Calculated properties

| compound | symmetry | system | functional | remark | total magnetic moment per cell [Bohr magnetons] | max. atomic spin moment ms [Bohr magnetons] |
|---|---|---|---|---|---|---|
| LuSBr | Pmmn | neutral H interstitial, 24-atom cell | r2SCAN+rVV10 | - | 1 | 0.394 |
| ZrHf5N4O6 | #8 | neutral vacant Hf site (Va_Hf) (site 3 of 5), periodic cell with 32 atoms | PBEsol | - | 3.967 | 0.859 |
| Pb2AgLiCl6 | #146 | neutral Ag on the Pb site (Ag_Pb) (site 1 of 2), periodic cell with 40 atoms | HSE06 | - | 1 | 0.132 |
| WMnCu6Se8 | #115 | Bi incorporated on the Se sublattice (Bi_Se) (next to 3 Cu and 1 Mn), 1/16 substitution | r²SCAN | - | 5 | 3.607 |
| Na2B2Se7 | P-1 | neutral B vacancy, 44-atom cell | LDA | - | 1 | 0.491 |
| Al3GaP3Sb | #156 | Zn incorporated on the Ga sublattice (Zn_Ga), 1/4 substitution | r2SCAN+rVV10 | doubtful: the moment doesn't fit the electron count, so bands are partly filled on this k-mesh | 0.556 | 0.072 |
| cubic MnCsCl3 | - | Sr incorporated on the Mn sublattice (Sr_Mn), 1/8 substitution | r2SCAN+rVV10 | - | 5 | 4.533 |
| Ga3MnBa | #123 | Al incorporated on the Ga sublattice (Al_Ga), 1/18 substitution | HSE06 | doubtful | 0.247 | 3.165 |
| Sn3VS8 | #166 | neutral Sn on the S site (Sn_S) (next to 2 Sn and 1 V), periodic cell with 24 atoms | HSE12s | - | 4 | 1.859 |
| SnHf2S5Se | - | vanadium incorporated on the Hf sublattice (next to 6 S) in a sheet, 1/6 substitution | PBEsol | - | 1 | 0.806 |
| AlGa3N3P | #6 | neutral vacant Ga site (Va_Ga) (site 1 of 3), periodic cell with 32 atoms | PBEsol | doubtful: the moment doesn't fit the electron count, so bands are partly filled on this k-mesh | 0.778 | 0.156 |
| Fe2SrOSe2 | #59 | Ca incorporated on the Sr sublattice (Ca_Sr), 1/4 substitution | r2SCAN+rVV10 | not the ground state | 32 | 3.364 |
| Nb3HfO6 | #148 | Br incorporated on the O sublattice (Br_O) (3-fold site), 1/24 substitution | N12 | - | 0.996 | 0.257 |
| CaV2O6 | C2/m | Ta substituting for Ca, 25% Ta | PBEsol | - | 3 | 0.374 |
| Pb2Ti3O8 | P-1 | Sb substituting for Pb, 1 in 4 | PBEsol | - | 0.926 | 0.166 |
| AlAgMg2Te4 | #121 | Sb incorporated on the Te sublattice (Sb_Te), 1/20 substitution | LDA | - | 0.995 | 0.419 |